copper dialuminide (space group I4/mcm, no. 140), 0.2 at.% excess Al | RPBE + dilute-defect thermodynamics (remark: the same calculation in r2SCAN missed its lab check on diffusion in compounds; a lower path may exist) | effective activation energy for diffusion in the basal plane via the Cu antisite-vacancy pair at 300 °C (formation + migration) 3.04 eV | in-plane (⟂ c) effective diffusion activation energy at 300 °C, divacancy mechanism, including formation and migration terms 2.34 eV